According to DFT (r2SCAN), W2SiP [P4mm] has a shear modulus of elasticity of 177 GPa, a tensile modulus of 429 GPa, a Poisson's ratio σ of 0.21, a density ρ of 12.8 g/cc, a bulk modulus of elasticity of 249 GPa and an A^U of 0.20.
At the r2SCAN+U level, BaCu2RhF8 [No. 12] shows a closest Cu–F contact distance of 1.89 Å, a closest Rh–F contact distance of 1.97 Å and a closest Ba–F contact distance of 2.68 Å.
At the r2SCAN+rVV10 level, Sr3ScHf2As6 [No. 12] shows a closest Hf–As contact distance of 2.74 Å, a closest Sc–As contact distance of 2.77 Å and a closest Sr–As contact distance of 3.07 Å.
According to r2SCAN with spin–orbit coupling, NaH2F3 [No. 62] has a SOC-induced valence-band spin splitting of 0.00 meV, a valence-band spin-splitting strength αv of 0.00 eV Å, a magnitude of the conduction-band spin splitting of 0.00 meV and a k-linear conduction-band spin-splitting coefficient of 0.00 eV Å.
At the r2SCAN+U level, UP2O7 [No. 1] shows a per-atom electron population of the occupied O(2p) states of 4.9 and an occupied O 2p band centre relative to the VBM of -4.56 eV.
At the DFT (r2SCAN) level, LaCrO4F [No. 12] shows an electric field gradient Vzz at La of -6.67 ×10²¹ V/m², a La-site field-gradient asymmetry parameter of 0.48, a La quadrupolar coupling constant CQ (absolute value) of 33.2 MHz, a highest nuclear quadrupole resonance frequency of lanthanum of 6.95 MHz, an electric field gradient Vzz at Cr of 3.15 ×10²¹ V/m² and a Cr-site field-gradient asymmetry parameter of 0.42.
At the DFT (r2SCAN) level, SrLa2Au [No. 99] shows a Re(ε) at 633 nm of -9.8 and an ε″(633 nm) of 17.
According to DFT (r2SCAN), La2MnPd3Sn4 [No. 115] has a magnetic moment per atom of 0.00 Bohr magnetons per atom.
At the r2SCAN+rVV10 level, NaAc2PaSe6 [No. 146] shows a ΔEf of -1.90 eV per atom.
According to hybrid DFT (HSE06), TlMnCrCl6 [P312] has a computed Eg^dir of 2.80 eV and a bandgap calculated with spin–orbit coupling (SOC) of 2.70 eV.
According to DFT (r2SCAN), Mg2Ni3Ge2 [No. 51] has a ΔEf of -0.32 eV per atom.
According to DFT (r2SCAN), Ca3La [No. 129] has a 11 component of the elastic stiffness tensor in Voigt notation of 41.1 GPa, a 12 component of the elastic stiffness tensor in Voigt notation of 0.7 GPa, a 13 component of the elastic stiffness tensor in Voigt notation of 15.0 GPa, a 33 component of the elastic stiffness tensor in Voigt notation of 26.9 GPa, a 44 component of the elastic stiffness tensor in Voigt notation of 17.5 GPa and a 66 component of the elastic stiffness tensor in Voigt notation of 4.6 GPa.
At the DFT (r2SCAN) level, Ba8Sr6Pt [No. 148] (remark: metallic, and in good metals electrons carry most of the heat) shows a Pugh's ratio B/G of 1.90, a longitudinal acoustic velocity of 2.33 km/s, a shear-wave speed cs of 1.30 km/s, a mean acoustic wave velocity of 1.44 km/s, a θD of 110 K and a κph,min of 0.18 W/m-K.
According to DFT (r2SCAN), BaNiRuAs2 [No. 119] has an incompressibility of 73 GPa.
At the r2SCAN+rVV10 level, Tl4ScCl7 [No. 12] shows a formation energy relative to the convex hull of 53 meV per atom, a cohesive energy of the solid of 3.53 eV per atom, a density ρ of 5.23 g/cc and a formation enthalpy with spin-orbit coupling of -1.573 eV per atom.
According to DFT (r2SCAN), CsMnTe2 [No. 12] has a mean local plus induced spin moment per Mn atom of 3.86 Bohr magnetons.
At the DFT (r2SCAN) level, Pt2Ag2Au3 [No. 12] shows an average Bader charge of Pt of -0.15 e, an average Bader charge of Ag of 0.28 e and an average Bader charge of Au of -0.09 e.
According to DFT (r2SCAN), Sc6RuIr5 [No. 65] has a 400–700 nm absorption cross section per volume of a sphere in water in the small-particle limit of 21 μm²/μm³ and a 700–1350 nm absorption cross section per volume of a sphere in water in the small-particle limit of 3.7 μm²/μm³.
At the r2SCAN+rVV10 level, Rb3Pb2NpTe6 [No. 12] shows a N(EF) of 0.40 per eV per atom.
At the DFT (r2SCAN) level, Ca3GaP3 [No. 62] shows a 44 component of the elastic stiffness tensor in Voigt notation of 40.5 GPa, a 55 component of the elastic stiffness tensor in Voigt notation of 37.1 GPa and a 66 component of the elastic stiffness tensor in Voigt notation of 36.0 GPa.
According to r2SCAN+rVV10, C17H16ClNO2 [P-1] has a per-atom electron population of the occupied N(2p) states of 3.7, an occupied N 2p band centre relative to the VBM of -3.44 eV, a per-atom electron population of the occupied Cl(3p) states of 5.1 and an occupied Cl 3p band centre relative to the VBM of -3.24 eV.
According to r2SCAN+rVV10, K2TlIrBr6 [R-3] has an occupied Ir 5d band centre relative to the VBM of -2.04 eV, a per-atom electron population of the occupied Br(4p) states of 5.4 and an occupied Br 4p band centre relative to the VBM of -2.52 eV.
According to DFT (r2SCAN), Fe2Ir [No. 12] has a d ln M/d ln V of 0.83 and a bulk modulus of elasticity of 210 GPa.
According to DFT (r2SCAN), CsHgF6 [No. 12] has an atomic volume of 19.9 Å^3/atom.
At the DFT (r2SCAN) level, RuPd2In3 [No. 123] shows a per-atom electron population of the occupied In(5p) states of 2.0 and a centre of gravity of the occupied In 5p states with respect to the Fermi energy of -3.87 eV.
At the hybrid DFT (HSE06) level, Rb2ZnSn [Cmcm] shows a computed Eg^dir of 0.98 eV, a bandgap calculated with spin–orbit coupling (SOC) of 0.84 eV and a computed Eg^dir (with SOC) of 0.99 eV.
At the r2SCAN with spin–orbit coupling level, TcC3O3Cl [No. 217] shows a SOC-induced valence-band spin splitting of 0.00 meV, a CB split-off energy of 0.024 eV and a magnitude of the conduction-band spin splitting of 0.00 meV.
According to DFT (r2SCAN), Zr2VPdN [P4/mmm] has a mean Bader basin volume V_Bader of Zr of 14.0 Å^3, a mean Bader basin volume V_Bader of V of 12.8 Å^3, a mean Bader basin volume V_Bader of Pd of 26.4 Å^3 and a mean Bader basin volume V_Bader of N of 11.3 Å^3.
According to DFT (r2SCAN), VRh3Pt2 [No. 65] has a 400–700 nm absorption cross section per volume of a sphere in water in the small-particle limit of 7.7 μm²/μm³ and a 700–1350 nm absorption cross section per volume of a sphere in water in the small-particle limit of 2.0 μm²/μm³.
At the DFT (r2SCAN) level, CaFe3Si2 [No. 194] shows a Re(ε) at 633 nm of -4.6 and an ε″(633 nm) of 12.
According to DFT (r2SCAN), La2PN4 [No. 62] has a magnetic moment per atom of 0.13 Bohr magnetons per atom.
According to DFT (r2SCAN), La3Ir4Ge4 [No. 71] has a Re(ε) at 633 nm of 3.9 and an ε″(633 nm) of 17.